DFT results

zinc-blende Ge0.5Si0.5, Co at the Ge position, ordered cell, neutral defect with 1 unpaired spin / DFT (r2SCAN) (remark: rough, as its electronic state depends on the k-points) / on-site force constant of Co along the softest direction 12.6 eV/Å² / intermediate principal value of the onsite force-constant tensor Φii of the cobalt atom 12.6 eV/Å² / largest eigenvalue of the on-site force-constant matrix of Co 15.2 eV/Å²